Calculated properties

Formula; Symmetry; System; Functional; Remark; E_vac − E_CBM [eV]
InGaSb2; Pmc21; (010) surface plane, 7.7 Å film; LDA; -; 4.29
YSbS3; P21/m; (010) surface, 10.1 Å film; r²SCAN; -; 3.43
BaZrN2; P4/nmm; (100) surface plane, 6.2 Å film; HSE12s; -; 1.41
Ba3GeO; Pnma; (100) surface, 11.3 Å film; r²SCAN; -; 1.59
Ga2Al3P5; C2; (100) surface plane, 12.9 Å film; PBEsol; -; 4.66
SrSO3 (strontium sulphite); P21/m; (010) surface plane, 7.9 Å film; PBEsol; -; 1.77
Sn2S3Se; P-1; sheet, 2 layers; HSE06+D3; -; 5.06
RbMgAgTe2; I-4m2; (100) surface plane, 13.4 Å film; HSE06; -; 2.57
HfNH; F-43m; (110) surface plane, 7.0 Å film; PBEsol; -; 2.65
BaI4; P-1; (100) surface plane, 23.0 Å film; HISS; -; 4.31
RbCoBiCl6; P312; (11-20) surface plane, 13.4 Å film; r²SCAN; -; 4.63
Cs2TeI4; I4/mmm; (101) surface plane, 12.9 Å film; PBEsol; -; 3.36
CaZnAsH; R-3m; (11-20) surface plane, 8.2 Å film; HISS; -; 2.45
OsTlO3; R-3; (11-20) surface plane, 8.2 Å film; PBEsol; -; 4.23
Sb2Te3 (antimony tritelluride); -; S-for-Te substitution (3-fold site) in a sheet, 1 in 36; LDA; -; 4.54
SrZnO2 (strontium zincate); Pnma; (010) surface plane, 8.3 Å film; PBEsol; -; 2.65
Ga2TeSe; C2/m; isolated sheet, 3 layers; HSE12; -; 3.77
MgCd3S3Se; Cm; (010) surface plane, 4.1 Å film; HSE06; -; 3.39
SrNiF4; Cmc21; (010) surface, 7.2 Å film; LDA; not the ground state; 5.05
Ga3AlN2As2; Cm; (010) surface plane, 7.1 Å film; r²SCAN+SOC; -; 4.08
Ge5Si; P21; (001) surface plane, 11.8 Å film, hydrogen-capped; HSE12; -; 3.44
KCuO2 (potassium cuprate(III)); -; thin (100)-oriented layer, about 9 Å thick; HSE06; -; 2.50
TiGeO4; C2/m; (110) surface plane, 3.5 Å film; PBEsol; -; 4.80
Cd2OTe; I-42d; (110) surface plane, 8.2 Å film; PBEsol; -; 4.61